With mBEEF, we obtain for TiVCr2N4 [Pmm2] a total magnetic moment per atom of 0.82 μ_B/atom.